## CaCu7O12 (Im-3)
r²SCAN results
mass density: 5.99 g/cm3
decomposition energy ΔEd (compound minus competing phases): 59 meV atom⁻¹
atomization energy per atom: 4.03 eV per atom
electronic DOS g(EF): 0.41 per eV per atom

## Nb5Te4 (I4/m, no. 87)
r²SCAN results
mass density: 8.11 g/cm3
decomposition energy ΔEd (compound minus competing phases): 17 meV atom⁻¹
atomization energy per atom: 5.03 eV per atom
electronic DOS g(EF): 0.57 per eV per atom

## ScAsTe (P4/nmm, no. 129)
r2SCAN+rVV10 results
mass density: 6.22 g/cm3
decomposition energy ΔEd (compound minus competing phases): 40 meV atom⁻¹
atomization energy per atom: 4.38 eV per atom
electronic DOS g(EF): 0.31 per eV per atom

## MnCo4Ga5 (P4/mmm, no. 123)
r²SCAN results
mass density: 8.79 g/cm3
decomposition energy ΔEd (compound minus competing phases): 33 meV atom⁻¹
atomization energy per atom: 3.81 eV per atom
electronic DOS g(EF): 0.36 per eV per atom